First-principles data

Task: estimate the r2SCAN+U result for MnGe2F6 (P21/c).
Answer: electron density of states mass 2.1 m_e, effective density of conduction states at 300 K 7.5e+19 per cm³, distance to the next conduction band of its spin 0.08 eV, hole mass 5.5 m_e, hole density of states mass 5.9 m_e and effective density of valence states at 300 K 3.6e+20 per cm³

Task: estimate the r²SCAN result for La6Ge2RuS14 (P3).
Answer: electron density of states mass 3.5 m_e, effective density of conduction states at 300 K 1.7e+20 per cm³, distance to the next conduction band 0.13 eV, hole mass 17 m_e, hole density of states mass 15 m_e and effective density of valence states at 300 K 1.4e+21 per cm³

Task: estimate the r2SCAN+rVV10 result for CsLaMnS3 (Cmcm).
Answer: electron density of states mass 2.9 m_e, effective density of conduction states at 300 K 1.2e+20 per cm³, distance to the next conduction band of its spin 0.13 eV, hole mass 3.8 m_e, hole density of states mass 4.7 m_e and effective density of valence states at 300 K 2.6e+20 per cm³

Q: What does r²SCAN give for CrPS (P213)?
A: The electron density of states mass is 4.0 m_e, the effective density of conduction states at 300 K is 2e+20 per cm³, the distance to the next conduction band of its spin is 0.00 eV, the distance to the conduction bottom of the other spin is 0.07 eV, the hole mass is 0.53 m_e and the hole density of states mass is 1.9 m_e.

Task: estimate the r2SCAN+rVV10 result for SrS3 (Aea2).
Answer: electron density of states mass 1.5 m_e, effective density of conduction states at 300 K 4.5e+19 per cm³, distance to the next conduction band 0.00 eV, hole mass 0.75 m_e, hole density of states mass 0.74 m_e and effective density of valence states at 300 K 1.6e+19 per cm³

Task: estimate the r²SCAN result for SnTc(PO4)2 (C2/m).
Answer: electron density of states mass 4.2 m_e, effective density of conduction states at 300 K 2.2e+20 per cm³, distance to the next conduction band of its spin 0.23 eV, hole mass 5.3 m_e, hole density of states mass 5.7 m_e and effective density of valence states at 300 K 3.4e+20 per cm³

Task: estimate the r²SCAN result for MgRuTeO6 (P42nm).
Answer: electron density of states mass 14 m_e, effective density of conduction states at 300 K 1.3e+21 per cm³, distance to the next conduction band of its spin 0.00 eV, hole mass 3.9 m_e, hole density of states mass 9.3 m_e and effective density of valence states at 300 K 7.1e+20 per cm³

Task: estimate the r2SCAN+rVV10 result for Rb3SmTm2S6 (C2/m).
Answer: electron density of states mass 1.3 m_e, effective density of conduction states at 300 K 3.8e+19 per cm³, distance to the next conduction band 0.48 eV, hole mass 0.90 m_e, hole density of states mass 1.7 m_e and effective density of valence states at 300 K 5.7e+19 per cm³

Q: What does r2SCAN+rVV10 give for Cs3CePm3S8 (R-3m)?
A: The electron density of states mass is 28 m_e, the effective density of conduction states at 300 K is 3.7e+21 per cm³, the distance to the next conduction band is 0.16 eV, the hole mass is 1.2 m_e, the hole density of states mass is 2.8 m_e and the effective density of valence states at 300 K is 1.2e+20 per cm³.

Q: What does r²SCAN give for LaTiSe3 (Pnma)?
A: The electron density of states mass is 3.7 m_e, the effective density of conduction states at 300 K is 1.8e+20 per cm³, the distance to the next conduction band of its spin is 0.00 eV, the hole mass is 3.3 m_e, the hole density of states mass is 8.1 m_e and the effective density of valence states at 300 K is 5.7e+20 per cm³.

Task: estimate the r²SCAN result for PuOF (P4/nmm).
Answer: electron density of states mass 11 m_e, effective density of conduction states at 300 K 9.3e+20 per cm³, distance to the next conduction band of its spin 0.38 eV, hole mass 10 m_e, hole density of states mass 20 m_e and effective density of valence states at 300 K 2.3e+21 per cm³

Task: estimate the r2SCAN+rVV10 result for C18H32N8O6PtS4 (P-1).
Answer: electron density of states mass 17 m_e, effective density of conduction states at 300 K 1.7e+21 per cm³, distance to the next conduction band 0.23 eV, hole mass 22 m_e, hole density of states mass 14 m_e and effective density of valence states at 300 K 1.4e+21 per cm³

Task: estimate the r2SCAN+U result for Ni3B7O13I (F-43c).
Answer: electron density of states mass 20 m_e, effective density of conduction states at 300 K 2.2e+21 per cm³, distance to the next conduction band of its spin 0.00 eV, hole mass 7.6 m_e, hole density of states mass 19 m_e and effective density of valence states at 300 K 2e+21 per cm³

Task: estimate the r2SCAN+U+rVV10 result for Rb2KVCl6 (C2/m).
Answer: electron density of states mass 5.5 m_e, effective density of conduction states at 300 K 3.3e+20 per cm³, distance to the next conduction band of its spin 1.43 eV, distance to the conduction bottom of the other spin 1.18 eV, hole mass 9.6 m_e and hole density of states mass 8.0 m_e

Task: estimate the r2SCAN+U result for K2UBr4F2 (C2/m).
Answer: electron density of states mass 21 m_e, effective density of conduction states at 300 K 2.4e+21 per cm³, distance to the next conduction band of its spin 0.00 eV, distance to the conduction bottom of the other spin 0.64 eV, hole mass 3.8 m_e and hole density of states mass 2.1 m_e

Q: What does r²SCAN give for perovskite CaHfO3?
A: The electron density of states mass is 0.92 m_e, the effective density of conduction states at 300 K is 2.2e+19 per cm³, the distance to the next conduction band is 0.10 eV, the hole mass is 1.5 m_e, the hole density of states mass is 2.2 m_e and the effective density of valence states at 300 K is 8.2e+19 per cm³.